When Zr-site Ta adjacent to a vacant O site (Ta_Zr–Va_O) in m-ZrO2 (charge -3, on the O site with 3 Zr at 2.05 to 2.16 Å, atom: Zr with 6 O at 2.14 to 2.53 Å and 1 Ta at 2.77 Å, 1.9 Å from the defect) is calculated with DFT-r2SCAN, the ground-state q_Bader(Zr) is 1.93 e and the change in Zr Bader charge relative to the perfect crystal is -0.73 e. We ran DFT-r2SCAN on Zr on Ni's site in amorphous Ni55W45 (mean over sites) (remark: a learned potential made the glass) and found that its atoms-in-molecules (AIM) charge on Zr is 1.41 e, its Bader atomic volume of Zr is 12.2 Å3, its magnetic moment of the zirconium atom, m(Zr) is 0 Bohr magnetons and its distance between Zr and the closest atom is 2.43 Å. We ran DFT-r2SCAN on an extra Zr atom in amorphous Ta4N (relaxed from the largest voids, mean over sites) (remark: a learned potential made the glass) and found that its Q_B(Zr), relaxed site is 1.05 e, its V_Bader(Zr) at the energy minimum is 14.3 Å3, its local magnetic moment of Zr in the relaxed position is 0 Bohr magnetons and its d_NN of Zr at its relaxed site is 2.33 Å. When a Zr atom (bonded to 4 N, and to Cu of the surface) of intact adsorbed Zr(NEtMe)4 on pristine Cu(111) (coverage = 0.67/nm2) is calculated with r2SCAN on r2SCAN+rVV10 geometries, the ground-state partial charge on Zr from Bader analysis is 2.28 e, the Bader charge on Zr in the core-hole state, including the charge of the hole is 2.09 e and the increase in the adsorbate's Bader electron population with the core hole (an overestimate of the charge transfer) is 0.75. We ran r2SCAN on r2SCAN+rVV10 geometries on a Zr atom (in C6H18N3Zr; bonded to 3 N, and to 4 O of the surface) of the adsorbed product of the step O-H* + Zr(NMe2)4 → O-Zr(NMe2)3* + HNMe2 on hydroxylated β-Ga2O3(010), with 5.8 terminal OH and 5.8 bridging OH per nm² (coverage 0.73 per nm²) (remark: the product may have lower forms) and found that its ground-state partial charge on Zr from Bader analysis is 2.51 e, its Bader charge on Zr in the core-hole state, including the charge of the hole is 2.46 e and its increase in the adsorbate's Bader electron population with the core hole (an overestimate of the charge transfer) is 0.34. We ran DFT-r2SCAN on In-site Mg adjacent to In-site Zr (Mg_In–Zr_In) in bixbyite In2O3 (charge 0, on the In site with 6 O at 2.18 Å and the In site with 6 O at 2.13 to 2.23 Å, atom: Zr with 6 O at 2.05 to 2.20 Å, part of the defect) and found that its ground-state q_Bader(Zr) is 2.63 e.